Computed values

PBEsol with the coupling to phonons predicts that LuZrTcBe (P4mm) has an electronic specific heat coefficient γ of 10.06 mJ/(mol K²). DFT (r2SCAN) gives Zn2NiZr (F-43m) a phonon-limited resistivity at room temperature along the most conductive direction (r2SCAN) of 52.40 μΩ-cm, a ρ_max/ρ_min over crystal directions in r2SCAN of 1, a phonon-limited resistivity at 77 K from the Ziman formula (r2SCAN) of 10.19 μΩ-cm, a phonon-limited (1/ρ)(dρ/dT) at room temperature from r2SCAN of 0.35 % per K, a Drude transport lifetime τ_tr at room temperature of 10.5 fs and an unscreened plasma frequency ω_p from the r²SCAN functional of 2.98 eV.